{"formula": "a-InGaZnO4 (cooling rate 3 K/ps)", "case": "O atom (bonded to 1 Ga and 2 Zn; 2.15 Å from the defect) at an O vacancy holding two H (charge +2; as one H on metal and a hydroxyl; the missing O was bonded to 2 In, 1 Ga and 1 Zn; nearest metals Ga at 1.9 Å, Zn at 2.1 Å, In at 2.3 Å, In at 2.5 Å and Zn at 3.3 Å)", "xc": "r2SCAN", "remark": "not checked against measurements; a learned potential made the glass; without the cell's charged background, about 0.2 eV higher per unit of positive charge; with the core hole its sign may differ", "initial-state oxygen 1s core-electron binding energy minus its mean value in the film without defects [eV]": 0.40, "initial-state oxygen 1s core-electron binding energy minus that of the same atom without the defect [eV]": 0.26}